LDA predicts that a neutral Sn-on-Hf antisite (site 2 of 2) in Hf2TiSnS8 [P3m1] (36-atom cell, from the pure elements) (remark: doubtful: it includes the strain energy of another functional's geometry) has a formation energy of 4.09 eV.
r2SCAN predicts that a neutral O interstitial in PRu$_2$SiSr [I4mm] (25-atom host supercell, chemical potentials taken from the elemental phases) has a formation energy of -3.55 eV.